At the r²SCAN+rVV10 level, Sn4S3SeTe4 (P3m1) (remark: without LO-TO splitting) shows a highest optical phonon frequency at Γ of 286 1/cm.

According to GGA-PBEsol, Mg2HgZn3Se6 (P3m1) (remark: without LO-TO splitting) has a highest optical phonon frequency at Γ of 320 1/cm.

According to GGA-PBEsol, rhombohedral MnPtBr6 (R-3, rhombohedral) has a compression modulus of 31 GPa.

At the r²SCAN level, tetragonal CaPtSiGe2 (I4mm, tetragonal) (remark: without LO-TO splitting) shows a highest optical phonon frequency at Γ of 377 1/cm.

According to r²SCAN, tetragonal LiLa2AuO2Te2 (P-4m2, tetragonal) (ε_biax = +1.5% in the (001) plane) has a lowest q = 0 optical phonon frequency ν_opt (minus sign if imaginary) of 28.98 1/cm, an ε∞ (isotropic average) of 7.659 and a polarization-averaged long-wavelength refractive index of 2.767.

At the MACE-MPA-0 (machine-learned potential) level, tetragonal EuVNiAs2 (I-4m2, tetragonal) (remark: doubtful: it relaxed to a cell whose proportions differ from the given one's by over 8%) shows a mean atomic volume of 18.9 Å3/atom.

At the GGA-PBEsol level, Mg5ScPd3Zn3 (Imm2) shows a unit-cell edge length a of 4.546 Å, a cell parameter along the b axis of 13.59 Å, a lattice parameter c of 6.410 Å, a mass per unit volume of 5.718 g/cm3 and an avg. NN distance rNN of 2.749 Å.

According to LDA, trigonal YInW2O8 (P-3m1, trigonal) (remark: doubtful: it includes the strain energy of another functional's geometry) has a formation energy per atom of -2.50 eV atom⁻¹.